Q: What does DD-r²SCANH with spin-orbit coupling give for In4Hf3O12 (space group R3)?
A: The calculated band gap Eg is 5.13 eV.

Task: estimate the r²SCAN+rVV10 result for Y2ZrGeTe6 (space group C2/m).
Answer: calculated band gap Eg 0.75 eV

Task: estimate the r²SCAN result for Fe7CoB16 (space group Pm).
Answer: calculated band gap Eg 0.00 eV

Q: What does HSE give for V2OTe2 (space group I4/mmm)?
A: The calculated band gap Eg is 0.00 eV.